Calculated properties

We ran DFT-r2SCAN on PtCuAl$_{4}$ [P4/mmm, no. 123] and found that its E$_{form}$ is -0.6 eV per atom.

When Bi24PdTe23Se24 [P1] is calculated with r2SCAN+rVV10, the net magnetization is 0.0 μB per atom.

When a (110)-oriented surface of Zn$_{3}$Bi$_{4}$Sb$_{2}$ [P$\bar{1}$, no. 2] is calculated with r2SCAN+rVV10, the surface energy is 0.4 J/m^2.

When Sc3Si6N11 [P4bm] is calculated with r2SCAN+rVV10, the net magnetization is 0.0 μB per atom.

We ran DFT-r2SCAN on a (110)-oriented surface of FeIr$_{2}$ [Immm, no. 71] and found that its surface energy is 2.2 J/m^2.

When keutschite (AgCu$_{2}$AsS$_{4}$) is calculated with r2SCAN, without spin-orbit coupling, over all directions, the electron effective mass m* is 0.17 m₀.

We ran DFT-r2SCAN on KTlGeTe$_{5}$ [I4/mcm, no. 140] and found that its average volume per atom is 34 A^3/atom.

We ran DFT-r2SCAN on Ag$_{3}$NbSe$_{4}$ [P$\bar{4}$3m, no. 215] and found that its mass density is 5.09 g cm⁻³, its energy relative to the most stable decomposition products is -40 meV/atom and its cohesive energy of the solid is 3.64 eV per atom.

When Cu$_{2}$ZnSnSe$_{2}$S$_{2}$ [Fmm2, no. 42] is calculated with r2SCAN+rVV10, the bulk modulus B$_{0}$ is 74 GPa.

We ran DFT-r2SCAN on Rb$_{6}$PdGe$_{2}$ [R$\bar{3}$m, no. 166] and found that its net magnetization is 0.0 μB per atom.

We ran DFT-r2SCAN on SrTm$_{2}$S$_{4}$ [Pnma, no. 62] and found that its G is 38 GPa and its Young's modulus E is 96 GPa.

We ran DFT-r2SCAN on CsGdSiS$_{4}$ [P2$_{1}$2$_{1}$2$_{1}$, no. 19] and found that its bulk modulus B$_{0}$ is 24 GPa.

When Au$_{2}$GeO$_{3}$ [P2$_{1}$2$_{1}$2$_{1}$, no. 19] is calculated with r2SCAN, averaged at 300 K, over all directions, the average hole effective mass is 2.01 m₀.

We ran DFT-r2SCAN on interstitial Fe (Fe$_{\mathrm{i}}$) in Ba$_{2}$Sc$_{2}$O$_{5}$ [Pbam, no. 55] and found that its binding energy E$_{b}$ of one inserted Fe atom is -3.32 eV, its relaxation volume of one Fe interstitial is 14.5 Å³ and its total magnetic moment of the cell with one extra Fe atom relative to the pristine cell is 2 Bohr magnetons.

We ran the study of a defect (r2SCAN+rVV10, against HSE06's band edges) on a Ga interstitial (Ga$_{\mathrm{i}}$) in Ag$_{2}$InGaTe$_{2}$Se$_{2}$ [C2, no. 5] and found that its defect formation energy E$_{f}$ (E$_{F}$ at midgap, most favorable chemical potentials) is 1.80 eV and its interstitial E$_{f}$ at E$_{F}$ = E$_{g}$/2 (elemental chemical potential) is 1.03 eV.

We ran DFT-r2SCAN on Sr2ZnSi [Amm2] (remark: the magnetic order is undecided) and found that its net magnetization is 0.1 μB per atom.